bare AlN(10-10), ordered monolayer of the carboxylic acid C5H10O2 (R-COOH → RCOO* + H*, R = butyl, H* on a surface anion), 2.59 molecules per nm², 2 per cell / rev-vdW-DF2 (remark: this kind of calculation missed its lab check; such changes were mostly too negative) / change in work function after coating, taken as the vacuum-level step with band bending neglected: -1.61 eV
pristine (111) facet of Pt, ordered monolayer of the alkyne C10H18 (R-C≡CH → RCC* + ½ H2, R = octyl), 3.75 × 10¹⁴ molecules/cm², 1 per cell / BEEF-vdW on rev-vdW-DF2 geometries (remark: this kind of calculation missed its lab check; such changes were mostly too negative) / work-function modification Δϕ due to the coating: -2.18 eV